Computed values

With DFT-r2SCAN, we obtain for InTaF6 (P1) an electron effective mass of 6.10 m_e. With DFT-r2SCAN, we obtain for AgPbF6 (P-1) an electron effective mass of 25.00 m_e. Calculations on CsGd2CuS4 (Cmcm) with r2SCAN+rVV10 yield an electron effective mass of 0.75 m_e. With r2SCAN+rVV10, we obtain for C6H4O2NI (P21) an electron effective mass of 3.50 m_e. Calculations on CaSiTeO6 (P312) with DFT-r2SCAN yield an electron effective mass of 0.59 m_e. With r2SCAN+U, we obtain for Cu2CoF9 (C2/m) an electron effective mass of 1.90 m_e. Calculations on MnGa2F6 (C2/c) with r2SCAN+U yield an electron effective mass of 0.87 m_e. Calculations on Li3PdGa3O8 (R-3m) with DFT-r2SCAN yield an electron effective mass of 0.93 m_e. Calculations on K2NiF4-type Rb2CdCl4 with r2SCAN+rVV10 yield an electron effective mass of 0.51 m_e. Calculations on Sr3WN4 (Pmn21) with DFT-r2SCAN yield an electron effective mass of 1.10 m_e. With r2SCAN+rVV10, we obtain for Ho7PtI12 (R-3) an electron effective mass of 0.93 m_e. With r2SCAN+U, we obtain for TlFeF6 (P-31c) an electron effective mass of 0.79 m_e. With r2SCAN+rVV10, we obtain for Cs2SnBr2Cl2 (I4/mmm) an electron effective mass of 0.35 m_e. Calculations on YSb5O12 (R-3m) with DFT-r2SCAN yield an electron effective mass of 1.50 m_e. Calculations on VS2Cl2 (C2/m) with r2SCAN+rVV10 yield an electron effective mass of 4.60 m_e. With DFT-r2SCAN, we obtain for Na4CrTi3S8 (R3m) an electron effective mass of 0.88 m_e.